Calculated properties

compound & system & theory & remark & solution energy E$_{sol}$ referenced to C-type Gd$_{2}$O$_{3}$ and monoclinic HfO$_{2}$ [eV per Gd] \\
\hline
a free-standing (111) film of 6 cation layers cut from polar orthorhombic (Pca21) Hf0.5Zr0.5O2 & polar axis c, Hf and Zr in alternate planes, with 1 × (OH⁻ added on the positive face and H⁺ added on the negative face), doped with 2 Gd for Hf and 1 O vacancy per 45 Å² cell, dopants in the outermost cation layer at the polarization's negative face & r2SCAN on r2SCAN+rVV10 geometries & not checked against measurements; includes a lasting rearrangement of the host & -0.511 \\